Computed values

crystal	symmetry	theory	result
tetragonal ScZnPO	P4/nmm	AM05	calculated E$_{g}$ 0.90 eV
AgGaSe2	P3m1	MS-PBEl	DOS within ~0.2 eV of E$_{F}$ 0.206 states/eV per atom; average band velocity magnitude at E$_{F}$ 2.103 10⁵ m/s